DFT results

When a neutral aluminum monovacancy in AlGaN2 (P3m1) (pure-element reservoirs, 36-atom supercell) is calculated with GGA-PBE (remark: doubtful: it includes the strain energy of another functional's geometry), the E_f is 9.15 eV.

We ran GGA-PBEsol on a neutral Si vacancy (site 1 of 3) in GeSi7 (R3) (32-atom cell, Si-rich) and found that its E_f is 1.47 eV.

We ran PET-OMat-S+D3(BJ) (machine-learned potential) on a neutral sulfur monovacancy (site 3 of 7) in Mo2W2S7Se (Pm) (pure-element reservoirs, 24-atom supercell) and found that its E_f is 3.50 eV.

We ran PW91 on a neutral Y vacancy in M'-YTaO4 (P2/c) (24-atom cell, from the pure elements) (remark: doubtful: it includes the strain energy of another functional's geometry) and found that its E_f is 14.56 eV.